DFT results

Within ωB97M-V//PBE0-D3(BJ), gaseous In(MeCp) is found to have a ground-spin-state multiplicity of 1.
A surface O atom (bonded to Hf, and to Si of the adsorbate; 0.1 Å above the adsorbate-free surface's top heavy atom) beside reacted Si(nPr)Cl3 (split into C3H7Cl2Si (on Hf and O) and Cl (on Hf)) on OH-terminated m-HfO₂(-111) (terminal OH: 2.3 nm⁻², bridging OH: 2.3 nm⁻²) (adsorbed at an areal density of 0.76/nm²) was studied in r²SCAN+rVV10 (remark: other products may be lower), where its O–Hf bond length equals 2.04 Å and its substrate–adsorbate bond distance d(O–Si) equals 1.58 Å.
a cluster of 3 W atoms on the bare GaAs(110) surface (energetically lowest form found, including reactive binding to the surface) was studied in rev-vdW-DF2 (remark: the same calculation in r2SCAN+rVV10 missed its lab check; it reacts with the surface, and a lower structure may well be missing), where its E_b = [n E_adatom/slab − E_cluster/slab − (n − 1) E_slab]/n equals 1.65 eV, its E_form per atom (vs. bulk metal) equals 2.42 eV and its E_b = (E_slab + n E_atom − E_cluster/slab)/n equals 6.31 eV.
Within CCSD(T)//ωB97X-D3(BJ), dissociative attachment of a free electron to an isolated LiBr molecule producing Li and Br⁻ (remark: not checked against measurements) is found to have a thermodynamic threshold (T = 0 K) of 0.94 eV.
Within r²SCAN, the Σ3 (111) symmetric tilt grain boundary about the [1-10] axis in CsCl-type RuAl, with Co substituting for Al (6.49 at/nm² of solute) is found to have a nearest-neighbor Co-Ru distance (shortest) of 2.54 Å, a nearest-neighbor Co-Al distance (shortest) of 3.05 Å, a Bader charge on the cobalt solute of 0.34 e, a grain boundary expansion relative to the clean boundary, measured along the boundary normal of -0.02 Å and a local magnetic moment on the Co solute of 2.21 μ_B.
Within LAK on r²SCAN geometries, heavily nitrogen-doped 3C-SiC (F-43m) with 0.926% carbon-site substitution (4.5×10²⁰ cm⁻³) (periodic neutral impurities, r2SCAN lattice of the undoped host, spin-orbit coupling neglected) (remark: not checked against measurements) is found to have a rigid-band Fermi level above the CBM of the pristine host at the same electron density of 0.295 eV and a density of states at E_F with the host bands unperturbed and E_F shifted to give the same electron concentration of 2.4e+21 per eV per cm³.
Within transition-state theory on optB88-vdW//r²SCAN+rVV10, the reaction Ru(EtCp)2 → C14H17Ru* + H* (by C-H scission, and then H2O leaves to the gas; Ru(EtCp)2 = bis(ethylcyclopentadienyl)ruthenium) at a full inhibitor layer of acetic acid (bound by AcOH + OH* → C2H3O2* + H2O; 5.6 per nm²), less one molecule per cell, on Cu₂O(100) with a bridging OH density of 5.6 nm⁻², as a model of the native oxide on Cu (1.43 nm² supercell, gas pressure 10 Pa) (remark: not checked against measurements; with estimated vibrations) is found to have a log10(net TOF / s⁻¹) at 150 °C, without competing reactions of -14.5, a log10(net TOF / s⁻¹) at 250 °C, without competing reactions of -11.5 and a log10(net TOF / s⁻¹) at 350 °C, without competing reactions of -9.7.
Within r²SCAN+rVV10, wurtzite AlN with Dy on 16.7% of the cation sites (stress-free, one quasi-random Al40Dy8N48 cell, single domain) (remark: this method missed its lab check) is found to have a piezoelectric strain coefficient d33 of 8.8 pm/V, a piezoelectric strain coefficient d31 of -3.8 pm/V, a piezoelectric strain coefficient d15 of -4.0 pm/V and a clamped-film piezoelectric coefficient d33,f along c of 5.72 pm/V.